| compound | space group | theory | remark | ΔEf [eV/atom] |
|---|---|---|---|---|
| Zn2CdBeS4 | Cm, #8 | MACE-MPA-0+D3(BJ) (machine-learned potential) | - | -0.82 |
| PdPtNi2Si4 | Pm | optB86b-vdW | doubtful: it includes the strain energy of another functional's geometry | -0.53 |
| Rh3Y2Mg | P-3m1, #164 | PET-OMat-S (machine-learned potential) | - | -0.73 |
| KHBr2 | I4/mcm | PET-MAD-S 1.6 (machine-learned potential) | - | -1.24 |
| Ag2Au2La | I4/mmm, #139 | hybrid DFT (HSE06) | doubtful: it includes the strain energy of another functional's geometry | -0.45 |
| Sc6Ag5AuAl6 | P3 | r2SCAN+D3(BJ)-ATM | - | -0.47 |
| Ge3PO4F3 | P1 | DFT (r2SCAN) | doubtful: it includes the strain energy of another functional's geometry | -2.03 |
| ZnCd5S5Te | Cm, #8 | TPSS | doubtful: it includes the strain energy of another functional's geometry | -0.57 |
| InGa2Te3 | C2/m | rev-vdW-DF2 | - | -0.30 |
| Mo2WGe6 | Fmmm, #69 | DFT-PBEsol | - | -0.19 |
| Pd4Sr2P3 | I-4m2, #119 | r2SCAN+rVV10 | - | -0.97 |
| TaHf2Ge6 | C222, #21 | hybrid DFT (HSE06) | doubtful: it includes the strain energy of another functional's geometry | -0.41 |
| SnPtMg4 | R-3m, #166 | PET-MAD-S 1.6 (machine-learned potential) | - | -0.42 |
| Lu2YLaO6 | Pmn21, #31 | DFT (r2SCAN) | doubtful: it includes the strain energy of another functional's geometry | -3.83 |
| Ta3NbRu12 | Im-3m | GAM | - | -0.15 |
| ZrHfS2Se2 | P21/m, #11 | r2SCAN+D3(BJ) | - | -1.72 |
| PtNbGe | Pnma, #62 | MACE-MPA-0 (machine-learned potential) | - | -0.57 |
| Ir2TaTi | P4/mmm, #123 | hybrid DFT (HSE06) | doubtful: it includes the strain energy of another functional's geometry | -0.91 |
| FeHfGe | I4/mmm, #139 | r2SCAN+rVV10 | doubtful: it includes the strain energy of another functional's geometry | -0.56 |
| Mg3PtAu2 | P4/mmm | rev-vdW-DF2 | doubtful: it includes the strain energy of another functional's geometry | -0.70 |
| PdBaSiGe2 | I4mm, #107 | DFT-PBEsol | - | -0.62 |
| Sr3SiCl2 | Immm, #71 | DFT (LDA) | doubtful: it includes the strain energy of another functional's geometry | -1.52 |
| Ti4Zr2HfSc | Amm2, #38 | TM | doubtful: it includes the strain energy of another functional's geometry | 0.04 |
| AlCuPt4Co2 | Cm, #8 | PET-OMat-S (machine-learned potential) | - | -0.24 |
| Y4SbP2Bi | P4/mmm | PET-OMat-S (machine-learned potential) | - | -1.20 |
| Mo3WP6As2 | Cm, #8 | hybrid DFT (HSE06) | - | -0.50 |
| Cd6S5Se | C222, #21 | DFT-PBEsol | - | -0.63 |
| WNb5Ta4 | Amm2, #38 | r2SCAN+SOC | doubtful: it includes the strain energy of another functional's geometry | -0.01 |
| BaPtPdAl2 | Cmme | DFT-PBEsol | doubtful: it relaxed to a cell whose proportions differ from the given one's by over 8% | -0.80 |
| Hg2Mg2BeSe3Te2 | Cm | DFT-PBEsol | - | -0.55 |
| Sn2MgAs2 | R-3m, #166 | DFT-PBEsol | - | -0.25 |
| Ti5AuIn4 | P4/mmm | PET-MAD-S 1.6 (machine-learned potential) | - | -0.24 |